- La2PtAl3 (R-3m, No. 166), at 1 gigapascals: r2SCAN-L (remark: doubtful: the cell isn't fully relaxed) calculated bandgap energy 0.00 eV
- ordered Mg0.5Cd0.5Te (P-4m2, No. 115), (001) plane strained biaxially by +3%: PET-MAD-S 1.6 (machine-learned potential) strain-induced change in total energy 5.818 meV atom⁻¹, average in-plane normal stress (+ tensile, − compressive) 0.954 GPa